Relaxed structures from a DFT study of the ligand transfer F* + GeCl4 → Cl* + GeFCl3, which hands Cl to a top Hf atom (originally bonded to 5 F and 1 O) on amorphous HfO2 with 6.7 F per nm²

They can include metastable forms and reference structures, such as a clean host or a free molecule. Learned potentials proposed many of the starting structures, and made any amorphous part.

A slab (Cl4F8GeH6Hf28O55), relaxed in r2SCAN+rVV10 with the first 49 atoms held:
102
Lattice="11.0452 0 0 -0.3012 10.8186 0 0 0 30" pbc="T T F"
H 3.936 6.808 6
O 4.147 7.473 6.655
H 0.503 1.544 7.021
H 2.618 3.776 7.005
O 1.034 0.885 7.479
O 1.971 3.436 7.627
H 6.892 8.544 7.691
O 1.544 9.102 7.87
O 9.528 8.735 8.066
Hf 3.057 7.979 8.209
H 4.377 10.627 8.22
O 2.018 6.307 8.3
O 4.565 9.685 8.312
O 6.901 8.257 8.61
Hf -0.088 9.996 8.559
O 10.165 4.413 8.75
Hf 2.333 1.742 8.914
O 4.261 1.958 8.916
Hf 1.026 4.792 8.981
H 6.879 6.044 8.958
O 9.872 0.572 9.287
O 6.962 5.309 9.578
O 7.571 2.533 9.751
Hf 8.725 8.243 9.782
O 1.72 0.124 9.932
Hf 5.617 9.168 10.042
O 1.548 3.061 10.13
Hf 8.717 4.309 10.109
O 3.958 7.954 10.117
Hf 5.618 2.347 10.356
O 9.403 6.454 10.389
O 10.53 9.066 10.431
O 5.564 0.263 10.567
Hf 8.797 1.012 10.78
O 7.66 9.826 10.836
O 0.983 5.385 10.872
O 5.046 4.194 10.951
O 6.887 7.56 10.973
O 9.74 2.813 11.216
Hf 6.206 5.764 11.69
O 1.466 8.172 11.661
Hf 0.733 10.249 11.7
Hf -0.152 6.857 11.828
Hf 0.517 3.438 11.92
O 7.726 4.499 11.956
O 4.279 2.079 12.061
O 6.846 1.814 12.203
Hf 3.387 7.977 12.179
O 5.192 9.052 12.168
O 9.954 0.184 12.261
O 0.98 1.5 12.355
O 4.183 6.146 12.362
Hf 5.159 0.319 12.648
O 10.297 5.042 12.613
O 2.772 10.192 12.576
Hf 7.39 8.708 12.743
Hf 4.035 3.959 12.815
O 9.407 8.121 12.818
O 2.048 4.097 13.19
O 6.868 6.836 13.387
O 6.705 10.46 13.519
Hf 7.387 3.178 13.611
O 5.776 4.395 13.655
O 0.416 9.897 13.73
O 0.403 6.853 13.932
Hf 10.739 1.065 13.993
O 2.97 8.095 14.235
O 8.804 1.78 14.311
O -0.043 3.146 14.256
O 4.426 0.145 14.542
O 3.795 2.737 14.545
Hf 10.3 5.127 14.598
O 8.31 4.733 14.764
Hf 10.129 8.614 14.769
Hf 2.225 10.112 14.754
O 7.871 8.667 14.922
O 1.531 1.186 15.037
O 6.427 1.903 15.028
Hf 1.92 3.305 15.129
Hf 7.805 0.23 15.191
Hf 7.499 6.608 15.245
O 9.526 10.514 15.346
O 3.306 5.189 15.368
Hf 1.901 6.858 15.402
O 9.491 6.82 15.623
F 5.473 7.135 15.726
O 0.847 5.024 15.85
Hf 4.635 1.608 15.924
O 0.949 8.613 15.867
F 3.33 0.004 16.631
F 6.039 10.781 16.609
F 5.245 3.595 16.68
Hf 4.637 5.533 16.758
F 2.89 2.658 16.878
F 6.788 5.636 16.95
F 3.171 7.074 17.054
Cl 8.491 1.739 17.7
F 4.253 5.277 18.601
Cl 5.143 1.486 18.856
Ge 7.171 0.87 19.158
Cl 7.099 9.598 19.221
Cl 7.747 1.682 21.017

A slab (Cl4F8GeH6Hf28O55), relaxed in r2SCAN+rVV10 with the first 49 atoms held:
102
Lattice="11.0452 0 0 -0.3012 10.8186 0 0 0 30" pbc="T T F"
H 3.936 6.808 6
O 4.147 7.473 6.655
H 0.503 1.544 7.021
H 2.618 3.776 7.005
O 1.034 0.885 7.479
O 1.971 3.436 7.627
H 6.892 8.544 7.691
O 1.544 9.102 7.87
O 9.528 8.735 8.066
Hf 3.057 7.979 8.209
H 4.377 10.627 8.22
O 2.018 6.307 8.3
O 4.565 9.685 8.312
O 6.901 8.257 8.61
Hf -0.088 9.996 8.559
O 10.165 4.413 8.75
Hf 2.333 1.742 8.914
O 4.261 1.958 8.916
Hf 1.026 4.792 8.981
H 6.879 6.044 8.958
O 9.872 0.572 9.287
O 6.962 5.309 9.578
O 7.571 2.533 9.751
Hf 8.725 8.243 9.782
O 1.72 0.124 9.932
Hf 5.617 9.168 10.042
O 1.548 3.061 10.13
Hf 8.717 4.309 10.109
O 3.958 7.954 10.117
Hf 5.618 2.347 10.356
O 9.403 6.454 10.389
O 10.53 9.066 10.431
O 5.564 0.263 10.567
Hf 8.797 1.012 10.78
O 7.66 9.826 10.836
O 0.983 5.385 10.872
O 5.046 4.194 10.951
O 6.887 7.56 10.973
O 9.74 2.813 11.216
Hf 6.206 5.764 11.69
O 1.466 8.172 11.661
Hf 0.733 10.249 11.7
Hf -0.152 6.857 11.828
Hf 0.517 3.438 11.92
O 7.726 4.499 11.956
O 4.279 2.079 12.061
O 6.846 1.814 12.203
Hf 3.387 7.977 12.179
O 5.192 9.052 12.168
O 9.951 0.184 12.264
O 0.978 1.5 12.355
O 4.183 6.146 12.361
O 10.297 5.043 12.614
O 2.771 10.194 12.581
Hf 5.163 0.32 12.653
Hf 7.392 8.706 12.74
Hf 4.035 3.96 12.813
O 9.41 8.12 12.816
O 2.048 4.099 13.187
O 6.869 6.836 13.387
O 6.707 10.456 13.512
Hf 7.386 3.174 13.612
O 5.774 4.393 13.656
O 0.416 9.899 13.73
O 0.402 6.855 13.933
Hf 10.737 1.068 13.996
O 2.969 8.095 14.234
O 8.804 1.785 14.317
O -0.043 3.148 14.257
O 3.791 2.737 14.542
O 4.433 0.132 14.552
Hf 10.298 5.129 14.598
O 8.308 4.736 14.763
Hf 10.13 8.616 14.769
Hf 2.224 10.115 14.756
O 7.877 8.67 14.915
O 1.533 1.187 15.036
O 6.411 1.883 15.009
Hf 1.917 3.31 15.128
Hf 7.809 0.214 15.188
Hf 7.501 6.609 15.244
O 3.306 5.191 15.364
Hf 1.9 6.861 15.401
O 9.532 10.518 15.357
O 9.491 6.822 15.623
F 5.475 7.138 15.722
O 0.846 5.028 15.849
Hf 4.631 1.616 15.918
O 0.951 8.616 15.868
F 3.336 0.021 16.641
F 5.264 3.604 16.669
F 6.161 10.76 16.656
Hf 4.636 5.539 16.752
F 2.886 2.68 16.872
F 6.789 5.64 16.951
F 3.172 7.075 17.053
Cl 8.384 2.279 17.525
F 4.253 5.267 18.594
Cl 5.115 1.499 18.807
Ge 7.122 2.127 19.243
Cl 7.037 4.022 20.142
Cl 7.94 0.683 20.541

A slab (Cl4F8GeH6Hf28O55), relaxed in r2SCAN+rVV10 with the first 49 atoms held:
102
Lattice="11.0452 0 0 -0.3012 10.8186 0 0 0 30" pbc="T T F"
H 3.936 6.808 6
O 4.147 7.473 6.655
H 0.503 1.544 7.021
H 2.618 3.776 7.005
O 1.034 0.885 7.479
O 1.971 3.436 7.627
H 6.892 8.544 7.691
O 1.544 9.102 7.87
O 9.528 8.735 8.066
Hf 3.057 7.979 8.209
H 4.377 10.627 8.22
O 2.018 6.307 8.3
O 4.565 9.685 8.312
O 6.901 8.257 8.61
Hf -0.088 9.996 8.559
O 10.165 4.413 8.75
Hf 2.333 1.742 8.914
O 4.261 1.958 8.916
Hf 1.026 4.792 8.981
H 6.879 6.044 8.958
O 9.872 0.572 9.287
O 6.962 5.309 9.578
O 7.571 2.533 9.751
Hf 8.725 8.243 9.782
O 1.72 0.124 9.932
Hf 5.617 9.168 10.042
O 1.548 3.061 10.13
Hf 8.717 4.309 10.109
O 3.958 7.954 10.117
Hf 5.618 2.347 10.356
O 9.403 6.454 10.389
O 10.53 9.066 10.431
O 5.564 0.263 10.567
Hf 8.797 1.012 10.78
O 7.66 9.826 10.836
O 0.983 5.385 10.872
O 5.046 4.194 10.951
O 6.887 7.56 10.973
O 9.74 2.813 11.216
Hf 6.206 5.764 11.69
O 1.466 8.172 11.661
Hf 0.733 10.249 11.7
Hf -0.152 6.857 11.828
Hf 0.517 3.438 11.92
O 7.726 4.499 11.956
O 4.279 2.079 12.061
O 6.846 1.814 12.203
Hf 3.387 7.977 12.179
O 5.192 9.052 12.168
O 9.966 0.179 12.249
O 0.983 1.501 12.357
O 4.179 6.146 12.359
Hf 5.166 0.322 12.649
O 10.3 5.041 12.616
O 2.771 10.192 12.583
Hf 4.037 3.959 12.816
O 9.403 8.119 12.822
Hf 7.386 8.707 12.755
O 2.05 4.094 13.193
O 6.861 6.836 13.389
O 6.699 10.457 13.546
Hf 7.394 3.188 13.598
O 5.777 4.405 13.652
O 0.414 9.891 13.734
O 0.403 6.855 13.937
Hf 10.737 1.059 13.989
O 2.975 8.089 14.237
O 8.798 1.771 14.267
O -0.041 3.139 14.264
O 4.437 0.136 14.543
O 3.805 2.732 14.544
Hf 10.306 5.125 14.603
O 8.317 4.729 14.755
Hf 10.119 8.607 14.772
Hf 2.228 10.11 14.752
O 7.865 8.647 14.93
O 1.533 1.176 15.036
O 6.428 1.937 15.002
Hf 1.924 3.297 15.131
Hf 7.793 0.272 15.205
Hf 7.493 6.592 15.246
O 9.506 10.515 15.334
O 3.319 5.162 15.385
Hf 1.911 6.855 15.407
O 9.489 6.811 15.628
O 0.86 5.024 15.847
F 5.478 7.109 15.768
Hf 4.642 1.602 15.921
O 0.954 8.608 15.874
F 3.353 0.006 16.641
F 6.348 0.152 16.689
F 5.226 3.512 16.802
Hf 4.638 5.488 16.785
F 2.888 2.621 16.87
F 6.782 5.555 16.923
F 3.18 7.055 17.054
Cl 8.812 2.232 17.419
Cl 0.325 0.001 18.24
F 4.197 5.263 18.616
Ge 10.314 1.7 18.877
Cl 0.545 3.37 19.032
Cl 9.322 1.332 20.702
